| crystal | symmetry | case | method | surface energy [J/m^2] |
|---|---|---|---|---|
| ordered In0.5Al1.5Te3 | No. 145 | (10-10) surface | r²SCAN+rVV10 | 0.51 |